NbO (niobium(II) oxide) [Pm-3m, No. 221], -0.5% uniaxial deformation along [111] by DFT-PBEsol -> bulk resistivity × MFP, c direction 10.18 10⁻¹⁶ Ω m², E_strained − E_unstrained 0.281 meV atom⁻¹, uniaxial stress σ (positive in tension) -1.537 GPa